Calculations on a Si dopant on an Al site (Si_Al) in MoRu2Al (Fm-3m, #225) (1 in 8) with PBE yield a substitutional energy of 0.48 eV.
Calculations on Mo substituting for Ti in L12 TiCo3 (Pm-3m) (1 in 8) with PBEsol yield a substitutional energy of 0.39 eV.
Calculations on As substituting for Sn (next to 4 Sn) in Sn2Si (Imma) (1 in 20) with PET-MAD-S 1.6 (machine-learned potential) yield a substitutional energy of -0.08 eV.
With LDA, we obtain for a S dopant on a Cl site (S_Cl) in a sheet of CdCl2 (cadmium(II) chloride) (1 in 24) (remark: doubtful: it includes the strain energy of another functional's geometry) a substitutional energy of 2.85 eV.